DFT results

Si on Ga's site with added H near the interface of Al2O3 on cation-terminated In0.5Ga0.5As(001), interface 1 (cation-terminated upper (001) face of In0.5Ga0.5As under Al2O3), 3.7 Å into In0.5Ga0.5As by HISS (remark: one site in one model; the passivant doesn't stay bonded at the defect; includes a wider rearrangement of the stack; the same calculation in HSE06 missed its lab check) -> transition level above valence band of In0.5Ga0.5As (+2/0) 0.59 eV